r2SCAN+rVV10 gives tetragonal Au<sub>2</sub>Mn<sub>2</sub>Te (P4/nmm) a formation energy from the elements of -0.2 eV per atom.
r2SCAN+rVV10 gives monoclinic Au<sub>2</sub>O<sub>4</sub>Sn (C2) a formation energy from the elements of -0.9 eV per atom.
r2SCAN+U gives Y2NiSiO6 (Cmc21) a formation energy from the elements of -3.1 eV per atom.
DFT (r2SCAN) predicts that monoclinic Ag<sub>2</sub>MgO<sub>2</sub> (P2<sub>1</sub>/c) has a formation energy from the elements of -1.2 eV per atom.